First-principles data

With GGA-PBEsol, we obtain for LiInS2 (P-3m1) a me* of 0.39 m_e.